According to ωB97M-V/SMD//B3LYP-D4 with 12 explicit outer waters and a learned potential's vibrations, the aqueous conversion of [Bi(H2O)8]³⁺ (square antiprismatic, singlet) to [Bi(H2O)8]³⁺ (dodecahedral, singlet) (remark: not checked against measurements; unsure by about 10 kJ/mol) has a standard Gibbs energy change (ΔG°, 25 °C) of 7.0 kJ mol⁻¹. According to LC-ωPBE-D3(BJ)/SMD//B3LYP-D4 with no outer waters, the aqueous conversion of [Ti(C2H4NO2)2(OH)2] (distorted octahedral, singlet, ligand bound by 2 amine N and 2 carboxyl O) to [TiO(C2H4NO2)(C2H5NO2)(OH)] (trigonal bipyramidal, singlet, ligand bound by 1 amine N and 2 carboxyl O, protonated at amine N) (balanced by liquid water; ligand, in any protonation state: glycinate) (remark: not checked against measurements) has a standard Gibbs energy change (ΔG°, 25 °C) of 11.7 kJ mol⁻¹. At the PBE0-D3(BJ)/SMD//B3LYP-D4 with no outer waters level, the aqueous conversion of [Pb(NH3)3(H2O)2]²⁺ (roughly square pyramidal, singlet) to [Pb(NH3)3(H2O)]²⁺ (seesaw, singlet) (balanced by liquid water) (remark: not checked against measurements) shows a standard Gibbs energy change (ΔG°, 25 °C) of -5.9 kJ mol⁻¹. At the LC-ωPBE-D3(BJ)/SMD//B3LYP-D4 with no outer waters level, the aqueous conversion of [Co(C6H4O2)2]²⁻ (distorted tetrahedral, quartet, ligand bound by 4 phenolic O) to [Co(C6H4O2)2(H2O)]²⁻ (trigonal bipyramidal, quartet, ligand bound by 4 phenolic O) (balanced by liquid water; ligand, in any protonation state: catecholate) (remark: not checked against measurements) shows a standard Gibbs energy change (ΔG°, 25 °C) of 25.7 kJ mol⁻¹. According to ωB97M-V/SMD//B3LYP-D4 with 12 explicit outer waters and a learned potential's vibrations, the aqueous conversion of [Zn(HO2)(OH)(H2O)3] (trigonal bipyramidal, singlet, ligand bound by 1 O, protonated at O) to [Zn(HO2)(OH)(H2O)2] (tetrahedral, singlet, ligand bound by 1 O, protonated at O) (balanced by liquid water; ligand, in any protonation state: peroxide) (remark: not checked against measurements; unsure by about 10 kJ/mol) has a standard Gibbs energy change (ΔG°, 25 °C) of 8.0 kJ mol⁻¹. According to ωB97M-V/SMD//B3LYP-D4 with 12 explicit outer waters and a learned potential's vibrations, the aqueous conversion of [Ti(C4H5O4)(OH)3(H2O)] (octahedral, singlet, ligand bound by 2 carboxyl O, protonated at carboxyl O) to [Ti(C4H5O4)(OH)3(H2O)2] (octahedral, singlet, ligand bound by 1 carboxyl O, protonated at carboxyl O) (balanced by liquid water; ligand, in any protonation state: succinate) (remark: not checked against measurements; unsure by about 10 kJ/mol) has a standard Gibbs energy change (ΔG°, 25 °C) of 14.0 kJ mol⁻¹. At the ωB97M-V/SMD//B3LYP-D4 with 12 explicit outer waters and a learned potential's vibrations level, the aqueous conversion of [MnF4(H2O)2]²⁻ (octahedral, sextet) to [MnF4]²⁻ (tetrahedral, sextet) (balanced by liquid water) (remark: not checked against measurements; unsure by about 10 kJ/mol) shows a standard Gibbs energy change (ΔG°, 25 °C) of 1.0 kJ mol⁻¹. According to r²SCAN-D4/SMD//B3LYP-D4 with no outer waters, the aqueous conversion of [Cr(C2H8N2)(H2O)4]³⁺ (octahedral, quartet, ligand bound by 2 amine N) to [Cr(C2H9N2)(OH)(H2O)4]³⁺ (octahedral, quartet, ligand bound by 1 amine N, protonated at amine N) (balanced by liquid water; ligand, in any protonation state: ethylenediamine) (remark: not checked against measurements) has a standard Gibbs energy change (ΔG°, 25 °C) of -4.2 kJ mol⁻¹.